| Formula | Symmetry | Case | Theory | Remark | Result | expt. |
|---|---|---|---|---|---|---|
| NbMoWAl intermetallic | P4/mmm, no. 123 | 2/2 superlattice | HSE06 hybrid DFT | - | formation energy 0.01 eV/atom | - |
| cubic BaSnO₃ | - | - | r2SCAN+rVV10 | - | formation energy -2.56 eV/atom | - |
| copper nickel carbide (Cu₃Ni₃C₂) | R-3, no. 148 | 2/2 superlattice | DFT (PBEsol) | - | formation energy 0.29 eV/atom | - |
| HfSSe | - | sheet, two layers, turned 180°, Se over S | rev-vdW-DF2 | - | computed smallest direct gap 1.523 eV | - |
| Ti₆InSn intermetallic | P2₁/m, no. 11 | 2/2 superlattice | DFT (PBEsol) | - | formation energy -0.26 eV/atom | - |
| NbNi₂ intermetallic | Fd-3m, no. 227 | - | DFT (PBEsol) | - | density of states within about 0.4 eV of the Fermi level 1.422 states/eV per atom | - |
| BaSrRuNbO6 | F-43m | 1 + 1 superlattice | DFT (PBEsol) | - | volume 12.7 Å³/atom | - |
| Ta₄ReWMnCr | Pmm2, no. 25 | 1/1 superlattice | HSE06 hybrid DFT | - | formation energy 0.05 eV/atom | - |
| NdYGa4Sb2 | P4/mmm | 2 + 2 superlattice | DFT (PBEsol) | doubtful: the cells may be in different spin or electronic states, so their differences needn't come from the stated change | density of states within about 0.4 eV of the Fermi level 1.333 states/eV per atom; spin polarisation near the Fermi level 67.83 % | - |
| Zr₂PdAuGa₂ intermetallic | P-6m2, no. 187 | 1/1 superlattice | LAK | - | density of states within about 0.4 eV of the Fermi level 0.691 states/eV per atom | - |
| V6GaNi | P-4m2 | 2 + 2 superlattice | r2SCAN meta-GGA | - | density of states within about 0.4 eV of the Fermi level 1.192 states/eV per atom | - |
| CuAl4 | C2/m | - | OFR2 | doubtful: it includes the strain energy of another functional's geometry | formation energy -0.04 eV/atom | - |
| ZrRhPdAg intermetallic | Pmmm, no. 47 | - | DFT (PBEsol) | - | formation energy -0.59 eV/atom | - |
| manganese iron boride (MnFeB) | P4/mbm, no. 127 | 1/1 superlattice | DFT (PBEsol) | - | magnetic moment 0.51 μB/atom | - |
| NbSeSH | R3m, no. 160 | 1/1 superlattice | r2SCAN+D3(BJ) | - | electron effective mass 0.69 m_e | - |
| nickel boride (NiB) | Cmcm, no. 63 | - | SCAN | - | computed band gap 0.00 eV | band gap 0 eV (metallic, no gap) |